Calculated properties

Task: estimate the PET-MAD-S 1.6 (machine-learned potential) result for monoclinic CsSnFBr2 [P21/m].
Answer: modulus of rigidity (Hill average) 7.59 GPa, VRH Young's modulus 19.59 GPa, polycrystalline Poisson's ratio ν (Hill average) 0.290, longitudinal acoustic velocity (polycrystalline average) 2.385 km/s, aggregate shear-wave velocity VS 1.297 km/s and elastic Debye temperature θD 136.2 K

Q: What does PBEsol give for the (11-20) face of rhombohedral V2O3 (thickness t = 4.8 Å) (remark: doubtful)?
A: The E_surf is 1.51 J/m2.

Q: What does GAM give for Ni_Ta in wolframite InTaO4 (sublattice concentration 1/4)?
A: The total spin moment per cell is 1 Bohr magnetons and the largest local spin magnetic moment μ_spin is 0.340 Bohr magnetons.

Task: estimate the LDA (VWN) result for H_N in hexagonal Co3N [P6322] (sublattice concentration 1/6).
Answer: electronic density of states near the Fermi level (within about 0.4 eV) 1.259 states/eV per atom, spin polarization around the Fermi energy -42.34 %, total spin moment per cell 15.86 Bohr magnetons and largest local spin magnetic moment μ_spin 1.257 Bohr magnetons

Task: estimate the optB88-vdW result for Hf_Sc in rhombohedral Sc3C2 [R-3c] (sublattice concentration 1/18) (remark: doubtful: the cells may differ in a second way, such as a distortion that only some of them made, so their differences needn't come from the stated change).
Answer: electronic density of states near the Fermi level (within about 0.4 eV) 0.638 states/eV per atom

Task: estimate the HSE06 result for a neutral Ba vacancy in BaZnIn3 [I4mm] (25-atom cell).
Answer: electronic density of states near the Fermi level (within about 0.4 eV) 0.365 states/eV per atom

Task: estimate the r2SCAN+SOC result for Pb substituting for In in PdNi4In [F-43m] (1 in 4).
Answer: electronic density of states near the Fermi level (within about 0.4 eV) 1.081 states/eV per atom

Q: What does PET-MAD-S 1.6 (machine-learned potential) give for the (100) face of tetragonal Rh2AgGa2 [P4/mbm] (thickness t = 14.2 Å)?
A: The E_surf is 1.86 J/m2.

Task: estimate the PET-MAD-S 1.6 (machine-learned potential) result for BaIn4Sb2 [C2/m].
Answer: bulk modulus B0 27 GPa

Q: What does LDA give for neutral Ga_Cd (site 1 of 3) in monoclinic Cd3Ga2GeO8 [Cm] (28-atom simulation cell, with respect to the elemental phases) (remark: doubtful: it includes the strain energy of another functional's geometry)?
A: The E_form is -1.80 eV.

Task: estimate the r2SCAN result for a slab model of the (100) surface of CrCo5 (roughly 7 Å in thickness, a {110} face of the cubic parent, outermost cobalt substituted with rhodium) (remark: doubtful).
Answer: magnetic moment per atom 0.65 μ_B/atom

Q: What does HSE06 give for the (001) face of orthorhombic La3Y2Au3 [Immm] (thickness t = 10.9 Å)?
A: The electronic density of states near the Fermi level (within about 0.2 eV) is 1.042 states/eV per atom.

Task: estimate the HSE06 result for Pd_Rh in tetragonal YbRh2Si2 [I4/mmm] (sublattice concentration 1/10).
Answer: electronic density of states near the Fermi level (within about 0.4 eV) 0.305 states/eV per atom

Q: What does r2SCAN give for trigonal In2Al4P5As [P3m1]?
A: The a-axis lattice constant is 3.985 Å and the unit-cell edge length c is 19.71 Å.

Task: estimate the LDA result for the (110) face of tetragonal VNiGa [I4mm] (thickness t = 11.3 Å).
Answer: calculated E_gap 0.00 eV

Task: estimate the HSE06 result for monoclinic Sr2SeH2 [C2/m].
Answer: volume 20.3 Å3/atom

Task: estimate the MS0 result for W_Si in hafnon (HfSiO4) (sublattice concentration 1/8).
Answer: total spin moment per cell 1.999 Bohr magnetons and largest local spin magnetic moment μ_spin 1.341 Bohr magnetons

Q: What does PET-MAD-S 1.6+D3(BJ) (machine-learned potential) give for cubic K2SBr6 [Fm-3m]?
A: The bulk modulus B0 is 18 GPa.

Task: estimate the PBEsol result for Ir3Pt2Ni [P-1].
Answer: electronic density of states near the Fermi level (within about 0.4 eV) 1.317 states/eV per atom

Task: estimate the PBEsol result for trigonal Nb3MoAl2C2 [P3m1].
Answer: electronic density of states near the Fermi level (within about 0.4 eV) 0.388 states/eV per atom

Q: What does r2SCAN give for neutral V_Au (site 5 of 5) in tetragonal Au12Ag3Ga [P4/mmm] (calculated in a cell of 32 atoms)?
A: The electronic density of states near the Fermi level (within about 0.4 eV) is 0.296 states/eV per atom.

Task: estimate the HSE06 result for Ge4Sb2Te5Se [Pm] (remark: doubtful: it includes the strain energy of another functional's geometry).
Answer: mixing energy relative to Ge2SbSe3 and Ge2SbTe3 in the P21/m structure 0.068 meV/atom

Q: What does GFN1-xTB (tight binding) give for a neutral Ge vacancy (site 2 of 4) in SnGe7C2 [I-4m2] (50-atom cell)?
A: The electronic density of states near the Fermi level (within about 0.4 eV) is 0.266 states/eV per atom.

Task: estimate the r2SCAN result for rhombohedral ScTi3Fe8 [R3m] (remark: doubtful).
Answer: electronic density of states near the Fermi level (within about 0.4 eV) 0.559 states/eV per atom, spin polarization around the Fermi energy -12.49 % and largest local spin magnetic moment μ_spin 2.534 Bohr magnetons